crystal	symmetry	method	shear modulus (Hill average) [GPa]	Young's modulus (Hill average) [GPa]	elastic constant C11 [GPa]	elastic constant C12 [GPa]	elastic constant C13 [GPa]
AcZnAsO	P4/nmm	PBEsol	37.52	95.88	159.3	37.78	45.57